Simulation summary

Task: estimate the DFT-r2SCAN result for BaLaO₂ (R3̄m, #166).
Answer: ρ 6.75 g/cc, formation energy with respect to competing phases 61 meV per atom, E_coh per atom 5.85 eV atom⁻¹ and total DOS at the Fermi energy 0.34 per eV per atom

Task: estimate the DFT-r2SCAN result for LiSi2N3 (Cmc21).
Answer: ρ 3.00 g/cc and E_coh per atom 5.54 eV atom⁻¹

Task: estimate the r2SCAN+rVV10 result for ZnO (P42/mnm).
Answer: ρ 5.53 g/cc, formation energy with respect to competing phases 38 meV per atom and E_coh per atom 3.89 eV atom⁻¹
Experimentally, ZnO (P63mc) has a cohesive energy of 174 kcal/mol (four-coordinate structure). Experimentally, ZnO (zincite, P63mc) has a density of 5.6 g/cm³ (synthetic).

Task: estimate the DFT-r2SCAN result for half-Heusler TiFeSb.
Answer: ρ 6.94 g/cc, formation energy with respect to competing phases 22 meV per atom, E_coh per atom 4.32 eV atom⁻¹ and total DOS at the Fermi energy 0.40 per eV per atom